Computed values

Crystal	Case	Method	Remark	Energy of molecular adsorption, with negative values meaning bound [eV]
a-Si3N4 slab terminated by NH2 (4.3 nm⁻²) and NH (4.3 nm⁻²)	(1,3-cyclohexadiene)(p-cymene)ruthenium adsorbed on a full inhibitor layer of acetic acid (bound by AcOH + NH2* → C2H3O2* + NH3; 4.3 per nm²), less one molecule per cell,, 1.16 nm² cell	r²SCAN+rVV10	not checked against measurements; one patch of a glass that a learned potential made; the slab has a lower form	-1.07
bare Mo(110) surface	MoO2Cl2 adsorbed on a full inhibitor layer of isopropanol (bound by iPrOH → C3H7O* + ½ H2; 3.9 per nm²), 1.54 nm² cell	r²SCAN+rVV10	not checked against measurements	-1.15
a-SiO2 slab with 4.1 surface OH per nm²	MoO2Cl2 adsorbed on a full inhibitor layer of HCOOH (bound by HCOOH + OH* → CHO2* + H2O; 4.1 per nm²), less one molecule per cell,, 1.45 nm² cell	r²SCAN+rVV10	not checked against measurements; one patch of a glass that a learned potential made; the slab has a lower form	-1.03
bare W(110) surface	H2O adsorbed on a full inhibitor layer of butanal (bound by butanal → C4H7O* + ½ H2; 4.0 per nm²), 1.48 nm² cell	RPBE//r²SCAN+rVV10	r2SCAN+rVV10 missed its lab check on layers' densities and losses	0.15
bare Ru(0001) surface	H2O adsorbed on a full inhibitor layer of butylphosphonic acid (bound by BuPO3H2 → PC4H10O3* + ½ H2; 5.7 per nm²), 1.57 nm² cell	RPBE//r²SCAN+rVV10	r2SCAN+rVV10 missed its lab check on layers' densities and losses; includes a rearrangement of the surface	-0.47
a-Al2O3 slab with 7.2 surface OH per nm²	MoF6 adsorbed on a full inhibitor layer of butylphosphonic acid (bound by BuPO3H2 + OH* → PC4H10O3* + H2O; 5.4 per nm²), 1.11 nm² cell	optB88-vdW//r²SCAN+rVV10	not checked against measurements; one patch of a glass that a learned potential made; the reference layer relaxed to a lower form; the slab has a lower form	-0.49
bare Cu(111)	tetrakis(dimethylamido)zirconium adsorbed on a full inhibitor layer of acetic acid (bound by AcOH → C2H3O2* + ½ H2; 6.7 per nm²), 1.48 nm² cell	optB88-vdW//r²SCAN+rVV10	not checked against measurements	-0.78
clean TiN(100)	Mo(C6H6)2 adsorbed on a full inhibitor layer of acetic acid (bound by AcOH → C2H3O2* + ½ H2; 5.6 per nm²), less one molecule per cell,, 1.78 nm² cell	r²SCAN+rVV10	not checked against measurements; a structure isn't fully relaxed	-1.08
aminated monoclinic HfO2(001), with 3.8 bridging NH2 and 3.8 bridging OH per nm²	(dimethylamino)trimethylsilane adsorbed, 1.06 nm² cell	optB88-vdW//r²SCAN+rVV10	not checked against measurements; the slab has a lower form	-0.81